Computed values

Q: What does r²SCAN+rVV10 give for a surface O atom (bonded to 2 Hf, and to Si of the adsorbate; 0.1 Å above the adsorbate-free surface's top heavy atom) beside the adsorbed product of the step SiH(NMe2)3 → SiH(NMe2)2* + NMe2* on bare (-111) surface of monoclinic HfO2 (adsorbate coverage of 0.76 per nm²) (remark: the product may have lower forms)?
A: The shortest O-Hf bond distance is 2.18 Å, the maximum bond distance r_max(O–Hf) is 2.28 Å and the d(O–Si_ads) is 1.61 Å.